Calculated properties

SG4 gives ordered Sc2PSe0.75S0.25 [#42] (remark: doubtful: it includes the strain energy of another functional's geometry) a ΔE_mix vs. Pmmn Sc2PSe and Pmmn Sc2PS of 3.429 meV/atom.